compound	system	functional	remark	stable charge across the gap of amorphous InGaZnO4 [e]
an O vacancy with added H and F near the interface of amorphous SiO2 on amorphous InGaZnO4	6.4 Å into the amorphous InGaZnO4 from interface 1	HISS	one site in one model; shallow levels aren't counted	2
W_Ga with added H near the a-HfO2/a-InGaZnO4 interface	d_int = 6.1 Å (in a-InGaZnO4, from interface #1)	HSE06	one site in one model; shallow levels aren't counted; includes a wider rearrangement of the stack	4